Calculated properties

DFT (PBEsol) run on hexagonal AgScO2 in P63/mmc, no. 194, -0.5% (0001) biaxial strain finished: (0001) out-of-plane strain = 0.254 %
DFT (r2SCAN) run on 2H-SiGe, +2.4% (0001) biaxial strain finished: (0001) out-of-plane strain = -0.521 %
DFT (r2SCAN) run on trigonal Al3ScN4 in P3m1, no. 156, -1% (0001) biaxial strain finished: (0001) out-of-plane strain = 0.710 %
DFT (r2SCAN) run on trigonal AlGa2PAs2 in P3m1, no. 156, +1.5% (0001) biaxial strain finished: (0001) out-of-plane strain = -0.669 %
DFT (r2SCAN) run on rhombohedral Ga2InBAs4 in R3m, no. 160, -2.4% (0001) biaxial strain finished: (0001) out-of-plane strain = 1.065 %
DFT (PBEsol) run on trigonal SnSi2Ge3 in P3m1, no. 156, -0.5% (0001) biaxial strain finished: (0001) out-of-plane strain = 0.241 %
r²SCAN+D3(BJ) run on trigonal GaInSTe in P-3m1, no. 164, -1% (0001) biaxial strain finished: (0001) out-of-plane strain = 0.679 %
DFT (r2SCAN) run on MgZn2N2 in P-3m1, -1% biaxial strain in the (0001) plane finished: (0001) out-of-plane strain = 0.934 %
DFT (PBEsol) run on MgZnSe2 in R-3m, +1% biaxial strain in the (0001) plane finished: (0001) out-of-plane strain = -0.640 %
DFT (r2SCAN) run on hexagonal CoCN2 in P63/mmc, no. 194, -1% (0001) biaxial strain finished: (0001) out-of-plane strain = 0.494 %
DFT (r2SCAN) run on Fe3GaSi2 in P6/mmm, +1.6% biaxial strain in the (0001) plane finished: (0001) out-of-plane strain = -0.738 %
r²SCAN+D3(BJ) run on rhombohedral As2SSe2 in R-3m, no. 166, +1.5% (0001) biaxial strain finished: (0001) out-of-plane strain = -1.331 %
DFT (r2SCAN) run on trigonal ZrSiC2 in P3m1, no. 156, +2.4% (0001) biaxial strain finished: (0001) out-of-plane strain = -2.512 %
DFT (r2SCAN) run on In2AlP3 in P-3m1, -3% biaxial strain in the (0001) plane finished: (0001) out-of-plane strain = 2.706 %
DFT (r2SCAN) run on rhombohedral Ca2BaSeO6 in R-3, no. 148, +2% (0001) biaxial strain finished: (0001) out-of-plane strain = -1.042 %
DFT (r2SCAN) run on trigonal TiCrSi3C5 in P3m1, no. 156, -1% (0001) biaxial strain finished: (0001) out-of-plane strain = 0.494 %